Computed values

adsorbed Pt monomer on clean W2N(001) in the tetragonal β-Mo2N-type phase | transition-state theory on RPBE with rev-vdW-DF2's prefactor (remark: the same calculation in r2SCAN+rVV10 missed its lab check on barriers; the surface is metastable, as it has a lower form) | hopping rate per path in the second easiest direction at 25 °C: 1.3e-15 s⁻¹ | hopping rate per path in the second easiest direction at 100 °C: 4.1e-10 s⁻¹ | hopping rate per path in the second easiest direction at 250 °C: 0.00074 s⁻¹ | hopping rate per path in the second easiest direction at 400 °C: 2.2 s⁻¹